Q: What does PBE0 give for ordered ZnSe<sub>0.75</sub>Te<sub>0.25</sub> (Pmm2)?
A: The calculated widest gap in the density of states around E<sub>F</sub> is 2.829 eV and the calculated gap between the highest occupied and lowest unoccupied levels is 2.829 eV.

Task: estimate the PBE0@PBE result for a vacancy-ordered double perovskite cesium hexabromostannate(111) slab (thickness t = 18.7 Å).
Answer: conduction band minimum below the vacuum level 4.14 eV

Q: What does r²SCANh give for substitutional Rb on the Cs site in cesium tetrachloropalladate(II) (P4/mmm) (doped with 25% rubidium)?
A: The calculated widest gap in the density of states around E<sub>F</sub> is 2.938 eV and the calculated gap between the highest occupied and lowest unoccupied levels is 2.938 eV.

Task: estimate the HSEsol result for a MgSr<sub>2</sub>Sb<sub>2</sub>(110) slab (Cmc2<sub>1</sub>) (thickness t = 9.2 Å).
Answer: ionization potential 3.37 eV

Q: What does MGGAC give for NbTi<sub>2</sub>Zr<sub>2</sub>N<sub>5</sub> (R3m)?
A: The electronic DOS in a window of about ±0.4 eV centered on the Fermi energy is 0.389 states/eV per atom.

Q: What does HISS give for HgYb (Pm-3m)?
A: The calculated bandgap is 0.00 eV.

Q: What does r²SCAN+D3(BJ) give for HfCu<sub>2</sub>SSe<sub>2</sub> (C2/m)?
A: The average electron effective mass is 1.04 m_0.

Q: What does hybrid DFT (HSE06) give for RbPbTlBr6 (P312)?
A: The calculated E<sub>g</sub>^dir is 2.601 eV.

Q: What does DFT (r2SCAN) give for ordered Hf<sub>1.25</sub>Zr<sub>0.75</sub>N (Cm)?
A: The average distance from Hf to its 3 nearest neighbors is 2.249 angstrom and the average distance from Zr to its 3 nearest neighbors is 2.296 angstrom.

Task: estimate the PET-OMAD-S (machine-learned potential) result for Sn<sub>2</sub>Au<sub>9</sub>W (P1) (intermediate pair).
Answer: pair interaction energy (negative = attractive) -0.222 eV

Q: What does DFT (PBEsol) give for the (010) surface of TaPt2Si3 (Pmc21) (9.3 Å film)?
A: The electronic DOS in a window of about ±0.2 eV centered on the Fermi energy is 0.424 states/eV per atom.

Q: What does DFT (PBEsol) give for MnSr<sub>3</sub>N<sub>3</sub> (P6<sub>3</sub>/m)?
A: The volume is 18.5 Å3/atom.

Task: estimate the DFT (r2SCAN) result for the (11-20) surface of TiCo2P2 (P-3m1) (3.6 Å film).
Answer: electron work function 4.55 eV

Q: What does DFT (PBEsol) give for substitutional Cd on the In site (next to 4 P) in Ga<sub>3</sub>In<sub>3</sub>P<sub>2</sub>As<sub>4</sub> (P3m1) (site fraction 1/9)?
A: The substitutional energy is 0.76 eV.

Task: estimate the revTPSS result for TaHf<sub>2</sub>Se<sub>6</sub> (R-3) (remark: doubtful: it includes the strain energy of another functional's geometry).
Answer: formation energy from the elements -1.16 eV per atom

Q: What does BEEF-vdW give for CuAgBaSe<sub>2</sub> (Cmme)?
A: The volume is 25.6 Å3/atom.

Task: estimate the DFT (r2SCAN) result for a cesium tribromide(001) slab (Pnma) (thickness t = 14.3 Å).
Answer: surface energy σ 0.11 J/m^2

Q: What does B1WC give for substitutional Co on the Ni site in inverse spinel nickel ferrite (Imma) (site fraction 1/4) (remark: doubtful)?
A: The calculated widest gap in the density of states around E<sub>F</sub> is 0.538 eV, the calculated gap between the highest occupied and lowest unoccupied levels is 0.000 eV, the total magnetization of the cell is 35 μB and the largest single-site spin moment (m<sub>max</sub>) is 4.103 μB.

Task: estimate the hybrid DFT (HSE06) result for the (101) surface of Fe6Co2N (I4/mmm) (16.5 Å film).
Answer: electron work function 4.59 eV

Task: estimate the PET-OMAD-S (machine-learned potential) result for a neutral Au vacancy (site 1 of 7) in In<sub>3</sub>CuAu<sub>12</sub> (Amm2) (32-atom cell, chemical potentials of the pure elements).
Answer: formation energy 0.62 eV

Task: estimate the DFT (PBEsol) result for a film with its surfaces parallel to the (100) planes of CoIr<sub>2</sub>Ru (~8 Å slab cut parallel to the {110} planes of the tetragonal parent structure) (remark: doubtful).
Answer: electron work function 5.31 eV

Task: estimate the DFT (r2SCAN) result for substitutional La on the Y site (13-fold site) in AuRh<sub>3</sub>Y<sub>4</sub> (P4/mmm) (site fraction 1/16).
Answer: substitutional energy 0.51 eV

Q: What does DFT-LDA give for the (110) surface of Ti3GaO (Cmcm) (8.9 Å film)?
A: The electron work function is 3.58 eV.

Task: estimate the rVV10 result for substitutional Ta on the W site (site 1 of 2) in SnVW<sub>2</sub>S<sub>8</sub> (Cm) (site fraction 1/4).
Answer: substitutional energy -1.00 eV

Task: estimate the PBEsol+DMFT result for ZnRhSc<sub>2</sub> (Fm-3m).
Answer: calculated bandgap 0.00 eV

Task: estimate the r²SCAN+rVV10 result for a neutral Se vacancy in yttrium fluoroselenide (P4/nmm) (24 atoms/cell).
Answer: total magnetization of the cell 0.074 μB and largest single-site spin moment (m<sub>max</sub>) 0.004 μB

Task: estimate the optB88-vdW result for a neutral Ag vacancy (5-fold site) in Sn<sub>4</sub>AlAg<sub>3</sub>Ca<sub>2</sub> (P-4m2) (30-atom cell, chemical potentials of the pure elements) (remark: doubtful: it includes the strain energy of another functional's geometry).
Answer: formation energy -0.28 eV

Q: What does DFT (PBEsol) give for a film with its surfaces parallel to the (001) planes of copper(II) orthovanadate (~12 Å thick, outermost O replaced by S)?
A: The mean nearest-neighbor separation is 1.840 angstrom, the out-of-plane distance between the outermost atoms is 11.80 angstrom and the nearest-neighbor distance between a substituted site and the rest of the film is 2.185 angstrom.

Task: estimate the SG4 result for a neutral Mo vacancy (site 1 of 2) in Mo<sub>3</sub>Nb<sub>2</sub>N<sub>5</sub> (P-6m2) (40-atom cell, chemical potentials of the pure elements) (remark: doubtful: it includes the strain energy of another functional's geometry).
Answer: formation energy 0.61 eV

Task: estimate the SevenNet-0 (machine-learned potential) result for Sn<sub>4</sub>CuCo<sub>2</sub> (R-3m).
Answer: volume 19.0 Å3/atom

Q: What does PET-MAD-S 1.6 (machine-learned potential) give for RaLi<sub>2</sub>GeTe<sub>3</sub>Se (Cm)?
A: The Hill-averaged shear modulus G<sub>H</sub> is 12.10 GPa, the modulus of elasticity (Hill average) is 31.42 GPa, the highest Gamma-point phonon wavenumber of the calculated cell is 298.3 cm⁻¹, the enthalpy of mixing ΔH<sub>mix</sub> from the I-42m end members Li<sub>2</sub>RaGeSe<sub>4</sub> and Li<sub>2</sub>RaGeTe<sub>4</sub> is 9.281 meV atom⁻¹, the Poisson's ratio (Voigt–Reuss–Hill average) is 0.298 and the polycrystalline P-wave velocity is 2.911 km/s.

Task: estimate the r²SCAN+rVV10 result for substitutional Pb on the Ga site (site 2 of 2) in Ga<sub>4</sub>CaO<sub>7</sub> (C2/c) (site fraction 1/8).
Answer: total magnetization of the cell 1 μB and largest single-site spin moment (m<sub>max</sub>) 0.212 μB